Calculated properties

## Ba₂MnAu₃Sb₄ (P-4m2, no. 115)
r²SCAN+rVV10 results
total magnetic moment per atom: 0.0 Bohr magnetons per atom

## Y₃RuSe (P2₁/m, no. 11)
r²SCAN+rVV10 results
total magnetic moment per atom: 0.0 Bohr magnetons per atom

## Sc₃MnAl₃Si₂ (P-62m, no. 189)
DFT (r2SCAN) results
total magnetic moment per atom: 0.0 Bohr magnetons per atom

## WPd₆Ga (P4/mmm, no. 123)
DFT (r2SCAN) results
total magnetic moment per atom: 0.1 Bohr magnetons per atom

## Ti₃Ge (Pm-3n, no. 223)
DFT (r2SCAN) results
total magnetic moment per atom: 0.4 Bohr magnetons per atom

## CoIr₂Pd (R-3m, no. 166)
DFT (r2SCAN) results
total magnetic moment per atom: 0.0 Bohr magnetons per atom

## K₃AgMn₂Br₈ (P-3m1, no. 164)
r²SCAN+U+rVV10 results
total magnetic moment per atom: 0.0 Bohr magnetons per atom

## UOCl (R-3m, no. 166)
r²SCAN+rVV10 results
total magnetic moment per atom: 0.0 Bohr magnetons per atom

## EuUTe₄ (Imm2, no. 44)
r²SCAN+rVV10 results
total magnetic moment per atom: 0.0 Bohr magnetons per atom

## Y₂MgRu₂ (C2/c, no. 15)
DFT (r2SCAN) results
total magnetic moment per atom: 0.2 Bohr magnetons per atom

## K3CeAc2O6 (C2/m)
r²SCAN+U results
total magnetic moment per atom: 0.1 Bohr magnetons per atom

## Sc₂NiP (P2₁/m, no. 11)
DFT (r2SCAN) results
total magnetic moment per atom: 0.0 Bohr magnetons per atom

## PdPt₄Ag (P4/mmm, no. 123)
DFT (r2SCAN) results
total magnetic moment per atom: 0.1 Bohr magnetons per atom

## Rb₃CePu₂S₆ (C2/m, no. 12)
r²SCAN+rVV10 results
total magnetic moment per atom: 0.9 Bohr magnetons per atom

## YSc12Zr5 (C2/m)
DFT (r2SCAN) results
total magnetic moment per atom: 0.2 Bohr magnetons per atom

## Zr₂CoZn (Amm2, no. 38)
DFT (r2SCAN) results
total magnetic moment per atom: 0.0 Bohr magnetons per atom

## MgMn₂Se₄ (Fd-3m, no. 227)
DFT (r2SCAN) results
total magnetic moment per atom: 1.1 Bohr magnetons per atom

## Mn₂Pd₈Zn (C2/m, no. 12)
DFT (r2SCAN) results
total magnetic moment per atom: 0.0 Bohr magnetons per atom

## Mn₃F₈ (Cc, no. 9)
r²SCAN+U+rVV10 results
total magnetic moment per atom: 1.2 Bohr magnetons per atom

## CrVSe3 (P21/m)
DFT (r2SCAN) results
total magnetic moment per atom: 0.0 Bohr magnetons per atom

## Mn4Zn9 (I-43m)
DFT (r2SCAN) results
total magnetic moment per atom: 0.5 Bohr magnetons per atom

## C₂H₅CuO₄P (P2₁/c, no. 14)
r²SCAN+rVV10 results
total magnetic moment per atom: 0.0 Bohr magnetons per atom

## SrRhPdSnSb (P4/nmm, no. 129)
DFT (r2SCAN) results
total magnetic moment per atom: 0.0 Bohr magnetons per atom

## Gd₂(BO₃)F₃ (P2₁/c, no. 14)
DFT (r2SCAN) results
total magnetic moment per atom: 0.0 Bohr magnetons per atom

## Ag₂CuAlS₄ (I-4, no. 82)
DFT (r2SCAN) results
total magnetic moment per atom: 0.1 Bohr magnetons per atom

## BaSrRh2Sn2 (P4mm)
DFT (r2SCAN) results
total magnetic moment per atom: 0.1 Bohr magnetons per atom

## V₃W(PO₄)₆ (P1, no. 1)
r²SCAN+U results
total magnetic moment per atom: 0.1 Bohr magnetons per atom

## Na₃NpCl₆ (R-3, no. 148)
r²SCAN+rVV10 results
total magnetic moment per atom: 0.4 Bohr magnetons per atom

## AgMo₆Br₁₃ (P-1, no. 2)
r²SCAN+U+rVV10 results
total magnetic moment per atom: 0.0 Bohr magnetons per atom

## BiCu₂VO₆ (P-1, no. 2)
r²SCAN+U results
total magnetic moment per atom: 0.0 Bohr magnetons per atom

## BaRu₂Ga₃ (Cmcm, no. 63)
DFT (r2SCAN) results
total magnetic moment per atom: 0.0 Bohr magnetons per atom

## InMoF₆ (R-3, no. 148)
r²SCAN+U results
total magnetic moment per atom: 0.4 Bohr magnetons per atom